First-principles data

zinc-blende ZnS, gallium substitutional on zinc, 1/16 substitution by r²SCAN → net spin magnetisation per cell 0.925 μB, largest local spin magnetic moment μ_spin 0.277 μB
NbSSe (P63mc), 2D sheet, 1 layer thick by SevenNet-l3i5 (machine-learned potential) (remark: doubtful: it includes the strain energy of another functional's geometry) → formation enthalpy -0.92 eV/atom
SnSi5 (P21/m), neutral silicon monovacancy (site 1 of 5), 24-atom supercell, Sn-rich conditions by r²SCAN → formation energy 2.73 eV
ScGaN2 (P3m1) by PET-OMat-S (machine-learned potential) → volume per atom 13.2 Å^3/atom
(10-10) wurtzite GaAs surface (P63mc), 3.4 Å thin film by r²SCAN → mean NN distance 2.401 Å, film thickness measured between the outermost atomic centers 1.752 Å, shortest interatomic distance 2.401 Å
ordered W0.5Mo0.5O3 (Pc), vanadium substitutional on tungsten, 1/4 substitution by revPBE (remark: doubtful) → net spin magnetisation per cell 0.376 μB, largest local spin magnetic moment μ_spin 0.038 μB
Hf5ZrN8 (R-3m) by LDA (remark: doubtful: it includes the strain energy of another functional's geometry) → alloy formation enthalpy from the Fd-3m parent compounds Hf3N4 and Zr3N4 4.107 meV atom⁻¹
GeBiSb3Te7 (P3m1), neutral tellurium monovacancy (site 6 of 7), 36-atom supercell by rev-vdW-DF2 → avg. 1NN radial relaxation around the defect (+ outward, − inward) -0.160 Å, largest displacement magnitude among host-lattice atoms 0.388 Å
TiSn3S4Se4 (C2/m) by GGA-PBEsol → N(E) within ~0.4 eV of E_F 0.294 states/eV per atom
AlNbN2Br2 (Pm), 2D sheet, 1 layer thick by rSCAN (remark: doubtful) → IP 5.82 eV
TaNbCN (P3m1), neutral Nb vacancy, 36-atom cell, from the pure elements by GGA-PBE (remark: doubtful: it includes the strain energy of another functional's geometry) → formation energy 3.18 eV
PdNiSi2 (Pmn21) by GGA-PBEsol (remark: without LO-TO splitting) → highest-frequency Γ mode without LO–TO splitting 435 cm⁻¹